Calculated properties

With hybrid DFT (HSE06), we obtain for a S_i center in 4H-SiC [P63mc] (in the lowest form on its migration path) (remark: a rival form or path lies close; not checked against measurements) a V_rel (q = 0) of 17.8 Å^3.
With hybrid DFT (HSE06), we obtain for the N_Si–O_i center in c-Si (in its lowest form at each charge) a V_rel (q = +1, EF = VBM) of -15.6 Å^3, a relaxation volume for q = +1, EF at the CBM of -18.5 Å^3, a min. slope of formation energy vs. (001) biaxial tensile strain across orientational variants of the defect, q = +1, EF = VBM of 110 meV/%, a max. slope of formation energy vs. (001) biaxial tensile strain across orientational variants of the defect, q = +1, EF = VBM of 125 meV/%, a minimum ∂E_form/∂ε over orientations, uniaxial tension along [110] with lateral relaxation, charge state +1, Fermi level at Ev of 11 meV/% and a strain coefficient of the formation energy (tension positive) for uniaxial loading along [110] with free lateral relaxation, most positive over orientations, charge +1, Fermi level at EV of 106 meV/%.
Calculations on the Ti_Hf–O_i center in polar orthorhombic HfO2 [Pca21] (in its lowest form at each charge) with DFT (r2SCAN) (remark: not checked against measurements) yield a V_rel (q = 0) of 4.1 Å^3, a dE_f/dε for biaxial strain in the (001) plane, tension positive, q = 0 of -13 meV/% and a formation energy change per unit tensile strain under [100] uniaxial stress, defect charge 0 of -33 meV/%.